Calculated properties

monoclinic W2Mo2Se3Te5 in Cm, No. 8, at 8 GPa | rev-vdW-DF2 | volume per atom 20.9 Å³ per atom
monoclinic MoNb2Si3Ge3 in C2, No. 5 | rev-vdW-DF2 (remark: doubtful: it includes the strain energy of another functional's geometry) | formation energy per atom -0.36 eV/atom
tetragonal NbTiN in P4/nmm, No. 129 | DFT-HSE06 | formation energy per atom -0.93 eV/atom
triclinic C10H7Sb3 in P-1, No. 2 | r²SCAN+D3(BJ) (remark: doubtful) | hole effective mass (harmonic mean over directions) 0.700 m0
orthorhombic Hf3GaC in Cmcm, No. 63 | DFT-PBEsol | density of electronic states g(E) within roughly 0.2 eV on either side of the Fermi level 0.572 states/eV per atom
orthorhombic HfTi3O8 in Immm, No. 71 | GFN1-xTB (tight binding) | volume per atom 9.7 Å³ per atom
tetragonal ZrIr2Co in P4/mmm, No. 123, under biaxial strain of -3.6% in the (100) plane, other dimensions fixed | DFT (LDA) | mean carrier speed at the Fermi energy 4.255 10⁵ m/s | strain-induced change in total energy 81.16 meV/atom | avg. in-plane stress (+ = tension) -28.57 GPa
tetragonal Pb2Sn2SeS3 in I4/mmm, No. 139 | rSCAN (remark: doubtful: it includes the strain energy of another functional's geometry) | formation energy per atom -0.54 eV/atom
monoclinic FePtSe4 in P21/c, No. 14 | DFT-PBEsol (remark: doubtful) | incompressibility 134 GPa
orthorhombic Ga7N3As3Sb in Imm2, No. 44, uniaxially strained by -1% along [100] | SOGGA11 | strain-induced change in total energy 0.255 meV/atom | uniaxial stress (tension positive) -1.023 GPa
hexagonal SrCuGa in P63/mmc, No. 194 | PET-OMAD-S (machine-learned potential) | elastic tensor component C44 21.28 GPa | Poisson's ratio from the Hill-averaged bulk and shear moduli 0.339 | aggregate compressional wave velocity VP 3.430 km s⁻¹ | shear sound speed (polycrystalline) 1.693 km s⁻¹ | Debye temperature (elastic) 198.2 K
PdPtNi2Si4 in P1 | DFT-PBEsol | volume per atom 13.3 Å³ per atom
hexagonal close-packed argon, at 2 GPa | HSE06+D3 | theoretical VBM–CBM gap 10.60 eV [lab value: Ar (solid, Fm-3m) at ambient pressure: band gap = 14.17 eV (exciton absorption spectrum)]
trigonal AlGa5N5As in P3m1, No. 156, at 6 GPa | r²SCAN+rVV10 | volumetric change -3.465 %
trigonal SrMgAg2In2 in P-3m1, No. 164, +0.5% equibiaxial strain in (0001) | r²SCAN+SOC | volume per atom 25.0 Å³ per atom
orthorhombic CuPt2AgAl4 in Cmmm, No. 65 | DFT-PBEsol | formation energy per atom -0.55 eV/atom
triclinic Na3BrI2 in P1, No. 1, ordering with Cm symmetry, 56% of pairs unlike | DFT-r2SCAN (remark: doubtful: it includes the strain energy of another functional's geometry) | ΔE relative to the Imm2 configuration 0.020 meV/atom
trigonal CsHgGaF6 in P312, No. 149, +3% shear, axes [11-20] and [1-100] | DFT-r2SCAN | strain-induced change in total energy 0.358 meV/atom | shear stress 0.189 GPa
Sr3In2Ge4 in C2/m | PET-OMAD-S (machine-learned potential) | shear modulus (VRH average) 23.60 GPa | modulus of elasticity (Hill average) 59.85 GPa | Poisson's ratio from the Hill-averaged bulk and shear moduli 0.268 | aggregate compressional wave velocity VP 3.662 km s⁻¹ | shear sound speed (polycrystalline) 2.062 km s⁻¹ | Debye temperature (elastic) 230.5 K
rhombohedral InGa3BAs5 in R3m, No. 160 | WC | density of electronic states g(E) within roughly 0.2 eV on either side of the Fermi level 0.030 states/eV per atom
monoclinic PdAuAg2Sn6 in P2, No. 3, uniaxially strained by +0.8% along [100] | PET-OMat-S (machine-learned potential) (remark: doubtful: it relaxed to a cell whose proportions differ from the given one's by over 8%) | volume per atom 24.1 Å³ per atom
cubic NbInF3 in Pm-3m, No. 221 | DFT-r2SCAN | volume per atom 15.8 Å³ per atom
Fe3Si2 in R-3m, -2.25% biaxial strain in the (0001) plane, other dimensions held | DFT-PBEsol | total magnetic moment per atom 0.90 μ_B/atom
trigonal BaCaAg2As2 in P-3m1, No. 164, uniaxially strained by -0.75% along [11-20] | DFT-HSE06 | theoretical minimum direct band gap 0.516 eV | strain-induced change in total energy 0.806 meV/atom | uniaxial stress (tension positive) -0.747 GPa